Rb8IrSi45 in P-4m2 by DFT-r2SCAN -> bulk modulus 77 GPa
RbZrAsSe in R3m, No. 160 by DFT-r2SCAN -> bulk modulus 47 GPa
BiScO4 in Cmmm by DFT-r2SCAN -> bulk modulus 166 GPa
Zn₁₆GaZr₁₈N₃₆ in P3m1, No. 156 by DFT-r2SCAN -> bulk modulus 184 GPa
YInS₂ in C2/m, No. 12 by r2SCAN+rVV10 -> bulk modulus 42 GPa
LiNb₂S₄ in R-3m, No. 166 by r2SCAN+rVV10 -> bulk modulus 64 GPa
Co6Ir4Zn2Ga7Al in C2/m by DFT-PBEsol -> bulk modulus 213 GPa
Pd₃TeO₆ in Ia-3, No. 206 by DFT-r2SCAN -> bulk modulus 166 GPa
Cs₃Bi₇O₉Te₃ in P6₃cm, No. 185 by DFT-r2SCAN -> bulk modulus 12 GPa
La₂PtSi₂ in C2/m, No. 12 by DFT-r2SCAN -> bulk modulus 79 GPa
Co3CdN in Pm-3m by DFT-r2SCAN -> bulk modulus 199 GPa
Mg₃Ni₅Pt in R-3m, No. 166 by DFT-r2SCAN -> bulk modulus 143 GPa
Ta₂Re₄Fe₆Os in R-3m, No. 166 by DFT-r2SCAN -> bulk modulus 238 GPa
Hf₅Te₂ in I4/mmm, No. 139 by r2SCAN+D4 -> bulk modulus 54 GPa
CrVO₅ in P2₁/m, No. 11 by r2SCAN+U+rVV10 -> bulk modulus 87 GPa
CuTcO₄ in R-3, No. 148 by r2SCAN+U+rVV10 -> bulk modulus 15 GPa
Sc₃V₁₃C₁₄ in R32, No. 155 by DFT-r2SCAN -> bulk modulus 234 GPa
Rb3Ga13As10 in Pm-3 by DFT-r2SCAN -> bulk modulus 54 GPa
WAl₃ in C2/m, No. 12 by DFT-r2SCAN -> bulk modulus 154 GPa
RbScO₂ in R-3m, No. 166 by DFT-r2SCAN -> bulk modulus 106 GPa
PbSn₄O₁₀ in P4₂/mnm, No. 136 by r2SCAN+rVV10 -> bulk modulus 199 GPa
Sr₅CuIn₂ in Ima2, No. 46 by DFT-r2SCAN -> bulk modulus 25 GPa
Ti₂V₃CrB₂C₄ in Pmmn, No. 59 by DFT-r2SCAN -> bulk modulus 290 GPa
Sr₂Zn₃O₅ in Immm, No. 71 by DFT-r2SCAN -> bulk modulus 124 GPa